Calculated properties

BaPd2GaSb (space group P4/nmm, no. 129) was studied in PET-OMAD-S (machine-learned potential) (remark: without LO-TO splitting), where its highest Γ-point phonon frequency equals 183 1/cm.
Ti3TaIn2 (space group P4/mmm, no. 123) was studied in DFT-PBEsol (remark: without LO-TO splitting), where its highest Γ-point phonon frequency equals 246 1/cm.
Within MEAM (force field), Fe3Co2Ni (space group P3m1, no. 156) (remark: not the ground state; without LO-TO splitting) is found to have a highest Γ-point phonon frequency of 297 1/cm.
HfZr2TiN4 (space group P3m1, no. 156) was studied in PET-MAD-S 1.6 (machine-learned potential) (remark: without LO-TO splitting), where its highest Γ-point phonon frequency equals 656 1/cm.
Within DFT-PBEsol, AgCuTeO (space group P4/nmm, no. 129) (remark: without LO-TO splitting) is found to have a highest Γ-point phonon frequency of 580 1/cm.
La3Bi2S (space group P-3m1) was studied in MACE-MPA-0 (machine-learned potential) (remark: without LO-TO splitting), where its highest Γ-point phonon frequency equals 190 1/cm.
Sc2RhZn (space group P4/mmm, no. 123) was studied in PET-OMat-S (machine-learned potential) (remark: without LO-TO splitting), where its highest Γ-point phonon frequency equals 274 1/cm.
Within DFT-PBEsol, RbNaTeBr6 (space group P312) (remark: without LO-TO splitting) is found to have a highest Γ-point phonon frequency of 202 1/cm.